Simulation summary

r2SCAN meta-GGA run on 4H-SiC (space group P6_3mc), Al–B complex (Al_Si–B_C), 4H polytype, charge state +4, C_3v symmetry finished: mean distance from B to 4 C neighbours (for the defect's B) = 1.765 Å, net spin moment = 0 μB